Computed values

Calculations on Al4P3As in #38 ((001) in-plane biaxial strain of -2.4%) with PET-OMat-S (machine-learned potential) yield a V/N of 21.0 A^3/atom.